Computed values

With rev-vdW-DF2, we obtain for NH3 adsorbed on O-precovered Ir(111) with 9.7 O atoms per nm² (1.03 nm² cell) (remark: the layer rearranges into a higher form than its reference, and a lower one may exist; the search may have missed a lower arrangement of the layer) a nearest surface Ir distance from adsorbate N of 2.15 angstrom and a nitrogen–hydrogen bond length in the adsorbate of 1.03 angstrom. Calculations on the S_N–Zr_Al pair in wurtzite aluminum nitride (charge -1, spin 1/2, about C1 symmetry, nucleus: Al with 4 N at 1.82 to 1.91 Å, 3.12 Å from the atom with the most spin) with r2SCAN on HSE06 geometries (remark: the ground state is unsure) yield a ²⁷Al nuclear quadrupole coupling constant (NQCC) of -5.28 MHz and a N↑ − N↓ in the atom's Voronoi cell of 0.004 electrons. Calculations on the C_O–H_i pair in HZO (HfZrO4) (space group Pc) (on the O site with 1 Hf + 2 Zr neighbours at a mean 2.11 Å, net spin 0 μB at charge +1 and 1 μB at charge 0) with HSE06 (remark: a lower electronic state was found; one charge is never the lowest (negative U); one vibration describes it poorly; the host also self-traps holes; such values missed their lab check) yield an emission bandwidth at 0 K for hole capture by a center of charge 0 of 0.47 eV. Calculations on Al substituting for Si near the interface of SiO2 on Si3N4 (1.1 Å into the amorphous SiO2 from interface 2, at a site bonded to 1 N + 3 O) with HSE06 (remark: one site in one model; this method missed its lab check) yield an ε(0/-1) − E_VBM, a-Si3N4 of 0.17 eV, a (0/-1) charge transition level below the CBM of amorphous Si3N4 of 4.28 eV, an ε(0/-1) − E_VBM, a-SiO2 of 2.50 eV and a (0/-1) charge transition level below the CBM of amorphous SiO2 of 4.97 eV. With r2SCAN, we obtain for Cr segregated at the Σ9 (114)[1-10] symmetric tilt grain boundary in bcc Mo (one solute atom per 0.84 nm²) (remark: only its sign was checked against measurements) a Rice-Wang change in work of separation per solute atom, solute at its most stable site on either fracture surface (negative if embrittling) of -0.03 eV and a W_sep(segregated) − W_sep(clean), solute at the lowest-energy site on either fracture surface of -0.01 J m⁻². With a collision-limit estimate on CCSD(T)//PBE0-D3(BJ), we obtain for the gas-phase reaction Hf(OMe)3(OiPr) → Hf(OMe)3 + OiPr (remark: not checked against measurements) a maximum possible log10 k∞ at 200 °C, k∞ in s⁻¹ of -36.1, a maximum possible log10 k∞ at 300 °C, k∞ in s⁻¹ of -26.2 and a maximum possible log10 k∞ at 400 °C, k∞ in s⁻¹ of -19.3. With HISS + one-dimensional multiphonon theory with HSE06 coupling, we obtain for Mg on Al's site in theta-Al2O3 (space group C2/m) (on the Al site with 6 O neighbours at a mean 1.93 Å, net spin 1 μB at charge 0 and 0 μB at charge -1) (remark: from an extrapolated curve; near or past the s-wave limit, so it only shows fast capture; such values missed their lab check badly, and real capture can be far faster) a hole capture cross section by direct multiphonon emission at room temperature for the defect in charge state -1 of 8.7e-12 cm². With PBEsol on r2SCAN geometries, we obtain for one impact of a neutral 5 eV F atom on (100) surface of silicon, initially bare with p(2×2) buckled dimers, after addition of 13.5 fluorine atoms per square nanometer (incident along the normal, aimed at a point 0.1 Å from the highest Si atom, on a line that passes 1.30 Å from F 0.8 Å above the top and 1.50 Å from F 0.6 Å above the top, slab at 0 K) (remark: not checked against measurements; one trajectory, not a mean) a net energy change after the F impact: relaxed slab with the F plus whatever left it at rest, minus pristine slab plus free F of -3.96 eV.